When the reaction [C5H7O2]* + MoOF4 → F* + [C5H7O2]MoOF3* at a full inhibitor layer of acetylacetone (enol) (bound by Hacac + OH* → C5H7O2* + H2O; 3.6 per nm²), less one molecule per cell, on OH-terminated amorphous Al<sub>2</sub>O<sub>3</sub> (7.2 OH nm⁻²) (1.11 nm² cell) is calculated with optB88-vdW//r²SCAN+rVV10 (remark: not checked against measurements; one patch of a glass that a learned potential made; the slab has a lower form), the TS energy relative to separated reactants is 0.55 eV, the surface reaction barrier starting from the adsorbed state is 1.78 eV and the ΔE, separated reactants → adsorbed products is -0.05 eV.
We ran RPBE//rev-vdW-DF2 on the Rh(111) surface reaction step RhCl(PF₃)₂(s) + AlH₃(s) → Rh(PF₃)₂(s) + AlH₃Cl(s), with (s) denoting an adsorbed surface species and found that its transition-state energy relative to the separately adsorbed reactants is 0.33 eV.
When a free pair of neutral magnesium and rhenium atoms (lowest electronic state found, relative to the separate atoms) is calculated with scalar-relativistic Hartree-Fock (remark: not checked against measurements; lacks spin-orbit coupling, which matters here), the two-body interaction energy at 1.5 Å separation is 17.63 eV, the two-body interaction energy at 1.6 Å separation is 12.87 eV, the two-body interaction energy at 1.8 Å separation is 7.149 eV, the two-body interaction energy at 2 Å separation is 4.060 eV, the two-body interaction energy at 2.2 Å separation is 2.397 eV and the two-body interaction energy at 2.4 Å separation is 1.478 eV.
We ran ωB97M-V//PBE0-D3(BJ) on the gas-phase reaction Ga(tBu)3 + NH3 → Ga(tBu)2(NH2) + isobutane (remark: not checked against measurements) and found that its reaction enthalpy at 298 K is -87.1 kJ mol⁻¹, its free energy change ΔG for the reaction at 298 K, 1 bar is -98 kJ mol⁻¹, its free energy change ΔG for the reaction at 500 K, 1 bar is -106 kJ mol⁻¹ and its free energy change ΔG for the reaction at 700 K, 1 bar is -113 kJ mol⁻¹.
When the gas-phase proton-transfer reaction BBr<sub>3</sub> + HI → BBr<sub>2</sub>I + HBr is calculated with transition-state theory with Eckart tunneling on r²SCAN-D4//ωB97X-D3(BJ) (remark: the same calculation in ωB97M-V missed its lab check on rates), the log10 k at 100 °C (high-pressure limit, k in cm³ molecule⁻¹ s⁻¹) is -23.5, the log10 k at 200 °C (high-pressure limit, k in cm³ molecule⁻¹ s⁻¹) is -21.3, the log10 k at 300 °C (high-pressure limit, k in cm³ molecule⁻¹ s⁻¹) is -19.8 and the log10 k at 400 °C (high-pressure limit, k in cm³ molecule⁻¹ s⁻¹) is -18.7.
We ran RPBE on r²SCAN+rVV10 geometries on the short-circuited Ru(0001)/Pca2_1-Hf<sub>0.5</sub>Zr<sub>0.5</sub>O<sub>2</sub>(111)/Ru(0001) heterostructure (6 cation planes thick, ordered alloy, hcp Ru strained to fit the film, abrupt single-domain model, polarization counted from cubic fluorite, with La in place of all the outermost cations and 1/2 O removed for each outermost cation at its top interface, at the bottom electrode) (remark: the same calculation in r2SCAN+rVV10 missed its lab check; includes any change in the interface's bonding) and found that its ΔΦ<sub>B</sub> for electrons (P away from electrode − P toward electrode) is -0.19 eV.
When a Tc atom occupying an In lattice site in c-indium(III) oxide (in its lowest form at each charge) is calculated with DFT-r2SCAN (remark: the supercell may bias an open shell's anisotropy; not checked against measurements), the (dE_f/dε_∥)_min over orientations, (001) biaxial strain, tension positive, q = +3, E<sub>F</sub> = E<sub>VBM</sub> is -35 meV/%, the max. slope of formation energy vs. (001) biaxial tensile strain across orientational variants of the defect, q = +3, E<sub>F</sub> = VBM is -3 meV/%, the minimum ∂E<sub>form</sub>/∂ε over orientations, uniaxial tension along [110] with lateral relaxation, charge state +3, Fermi level at E<sub>v</sub> is -22 meV/% and the strain coefficient of the formation energy (tension positive) for uniaxial loading along [110] with free lateral relaxation, most positive over orientations, charge +3, Fermi level at E<sub>V</sub> is -1 meV/%.
When the band of the rock of CH3 bonded to Si (the highest in wavenumber of 3 such; 2 modes per cell) at the reacting site after the step O-H* + SiMe3(NMe2) → O-SiMe2(NMe2)* + CH4 on amorphous SiO2 with 4.1 OH per nm² (1.5 nm² cell) is calculated with DFT-PBEsol (remark: not checked against measurements; one small patch, and a learned potential made the glass; the product may have lower forms; rough, from few k-points), the IR intensity per cell summed over both in-plane directions is 230 km/mol.
We ran DFT-r2SCAN on Hf_Ir at the (110) APB in AlIr (Pm-3m, cubic) (with a shift of 1/2[1-11], after sliding sideways from the ideal structure) (remark: not checked against measurements) and found that its segregation energy at the site closest to the fault plane (negative = bound) is -1.801 eV.
When Cu–C<sub>2</sub>H<sub>5</sub> bond cleavage in adsorbed Cu(C<sub>2</sub>H<sub>5</sub>), giving Cu* + C<sub>2</sub>H<sub>5</sub>*, on Cu(111) is calculated with r²SCAN+rVV10//rev-vdW-DF2 (remark: this method puts whole depositions too far uphill), the reaction energy with each species adsorbed separately is 0.27 eV.
We ran DFT-r2SCAN on a S atom occupying an O lattice site in IGZO (P2/m, monoclinic) (with its cations ordered, on the O site with 1 Ga + 3 In neighbours at a mean 2.15 Å, net spin 0 μB at charge +6 and 1 μB at charge +5, in a metastable form at charge +6) (remark: it has rearranged away from the named sites; the same atoms are lower as another defect; one charge is never the lowest (negative U); an unsure charge correction; such values missed their lab check) and found that its lattice relaxation energy in charge state +6, starting from the relaxed structure of charge state +5 is 1.74 eV, its S (q = +6, from the q = +5 geometry) is 46, its ħΩ (charge +6, +6/+5 configuration coordinate) is 35 meV and its ħΩ (charge +5, +6/+5 configuration coordinate) is 25 meV.
We ran ωB97M-V//ωB97X-D3(BJ) on the gas-phase dissociative electron attachment e⁻ + MnCp(NH2) → MnCp + NH2⁻ (remark: not checked against measurements) and found that its thermochemical onset at 0 K is 2.72 eV.
We ran DFT (LDA) on t-phase (P42/nmc) Hf<sub>0.5</sub>Zr<sub>0.5</sub>O<sub>2</sub> with La and Gd dopants on 3.12% and 3.12% of the cation sites and compensating vacancies on 1.56% of the O sublattice (stress-free, one quasi-random Hf15Zr15LaGdO63 cell) (remark: not checked against measurements; the tetragonal cell is distorted, and is tetragonal only on average; 4f levels left out) and found that its theoretical band gap (counting any defect levels) is 3.98 eV.
When the reaction AlH(CH<sub>3</sub>)<sub>2</sub>Cl* + Cu* → AlH(CH<sub>3</sub>)Cl* + Cu(CH<sub>3</sub>)* on Al-terminated θ-CuAl<sub>2</sub>(001) is calculated with harmonic transition-state theory on RPBE//rev-vdW-DF2 (remark: further bonds break past the saddle), the 300 °C reverse rate constant per site at unit coverages, log10(k/s⁻¹) is 1.4.
When a surface Ru atom (bonded to 9 Ru, and to C of the adsorbate; 0.1 Å above the adsorbate-free surface's top heavy atom; one of 2 alike) beside intact adsorbed W(CO)6 on Ru(0001) (clean surface) (coverage 0.99 per nm²) is calculated with r²SCAN on r²SCAN+rVV10 geometries (remark: at best metastable, as a reacted form is lower), the net Bader charge of the ruthenium atom in the ground state is 0.07 e and the Bader atomic charge q(Ru) in the core-hole final state, hole charge counted is -0.23 e.
We ran DFT-PBEsol on a Ta monomer at a close-packed step on Mo(110) (remark: the same calculation in r2SCAN+rVV10 missed its lab check on metal adatoms) and found that its adatom adsorption energy at the lower step edge, referenced to the isolated atom (negative if bound) is -8.618 eV.
We ran rev-vdW-DF2 on the elementary step NHNH* + * → NHN* + H* on Ir(211) (remark: not checked against measurements) and found that its reaction energy with each species adsorbed separately is -0.10 eV.
We ran ωB97M-V//ωB97X-D3(BJ) on the gas-phase dissociation RhCp(PMe3)⁻ → RhCp⁻ + PMe3 (remark: not checked against measurements) and found that its dissociation energy D_0 is 2.02 eV.
We ran DLPNO-CCSD(T)/CBS//B3LYP-D4 plus ωB97M-V/SMD solvation on aqueous-phase rupture of the Si–O linkage by the OH⁻ ion in a silylated oxide or low-permittivity film modeled as the cluster Si(CH<sub>3</sub>)<sub>3</sub>-OSi(OH)<sub>3</sub> (3 further explicit waters, etchant at 1 mol/L, associative path) (remark: this method missed its lab check) and found that its reactant-complex free energy at 25 °C, referenced to the free reactants is -10.4 kJ mol⁻¹, its ΔG of TS1 for Si-O bond formation at 25 °C with respect to the separate reactants is 75.8 kJ mol⁻¹, its ΔG<sub>IM</sub> relative to the sum of the isolated reactants (adduct intermediate, T = 25 °C) is 63.4 kJ mol⁻¹, its ΔG of TS2 vs. separated reactants (Si–O cleavage, 25 °C) is 71.8 kJ mol⁻¹ and its ΔG of the product complex vs. separated reactants (25 °C) is 4.5 kJ mol⁻¹.
We ran transition-state theory on r²SCAN+rVV10 on the reaction O-H* + HfCpCl3 → O-Hf(C5H5)Cl2* + HCl (HfCpCl3 = trichloro(cyclopentadienyl)hafnium) on amorphous Ta2O5 with 4.7 OH per nm² (1.27 nm² cell, gas at 10 Pa) (remark: this method missed its lab check on sticking probabilities; one patch of a glass that a learned potential made; other bonds change too; the slab has a lower form; with estimated vibrations) and found that its log10(k<sub>rev</sub>/s⁻¹) at 250 °C is 10.3 and its log10 of the reactive sticking coefficient at 250 °C is 0.0.
When the aqueous cleavage of the B-N bond of B(OH)2-NHBH2 (a cluster model of boron nitride) by HF2⁻ (3 further explicit waters, etchant at 1 mol/L, associative path) is calculated with ωB97M-V/SMD//B3LYP-D4 (remark: this method missed its lab check; the change with temperature is unreliable), the free energy of activation ΔG<sub>act</sub> (80 °C, max. rise from reactants or any prior minimum) is 74.7 kJ mol⁻¹ and the log10 of the pseudo-first-order Eyring rate constant per bond in s⁻¹ at 80 °C and 1 mol/L etchant is 1.8.
When a Cl atom (bonded to Ta of the surface) of reacted SiMe3Cl (split into C3H9Si (on Ta) and Cl (on Ta)) on bare, distorted (100) surface of cubic TaN (coverage 0.65 per nm²) is calculated with r²SCAN ΔSCF on r²SCAN+rVV10 geometries (remark: not checked against measurements; the thin slab distorts; the surface is metastable, as it has a lower form; the slab is probably too thin, so it may be 0.4 eV off; other products may be lower), the core-level Cl 2p3/2 binding-energy shift (relative to Cl bonded to Si in gaseous SiMe3Cl, after adding the adsorbate-free surface's work function) is -3.57 eV, the initial-state part of the Cl 2p3/2 shift (relative to Cl bonded to Si in gaseous SiMe3Cl, after adding the adsorbate-free surface's work function) is -1.03 eV and the final-state (screening) part of the Cl 2p3/2 shift (relative to Cl bonded to Si in gaseous SiMe3Cl, after adding the adsorbate-free surface's work function) is -2.54 eV.
We ran DFT-r2SCAN on interstitial C in monoclinic hafnia (P2<sub>1</sub>/c, monoclinic) (net spin 0 μB at charge +4 and 1 μB at charge +3, in a metastable form at charge +4) (remark: one charge is never the lowest (negative U); the host also self-traps holes; such barriers missed their lab check, and real ones can be far lower) and found that its classical barrier for hole capture at charge state +3 (configuration-coordinate diagram) is 0.02 eV and its hole capture barrier from Marcus theory (initial charge state +3) is 0.01 eV.
We ran DFT-HSE06 on a vacancy of C next to interstitial H in 4H-SiC (P63mc) (in its lowest form at each charge) (remark: not checked against measurements) and found that its (+1/0) charge transition level above the VBM at -1.5% hydrostatic volume change is 2.030 eV, its (+1/0) charge transition level above the VBM at +1.5% hydrostatic volume change is 2.021 eV, its thermodynamic transition level (+1/0) relative to the valence band maximum, uniaxial stress along [100] giving -1% strain, energetically preferred orientation is 1.911 eV and its thermodynamic transition level (+1/0) relative to the valence band maximum, uniaxial stress along [100] giving +1% strain, energetically preferred orientation is 1.978 eV.